DFT results

compound  space group  case  theory  remark  ²⁹Si A-tensor principal component of least magnitude [MHz]  ²⁹Si A-tensor principal component of second-largest magnitude [MHz]  ²⁹Si HF tensor principal value A<sub>ii</sub> (largest in magnitude) [MHz]
4H-SiC  P63mc  Se on C's site, 4H polytype, charge +1, spin 1/2, on the hexagonal site of C, about Cs symmetry, nucleus: Si with 4 C at 1.87 to 1.90 Å, 3.14 Å from the atom with the most spin, mean of 2 alike  HSE06  rough, as it's sensitive to the k-mesh; the isotropic part lacks core polarization  -18.2  -18.4  -22.1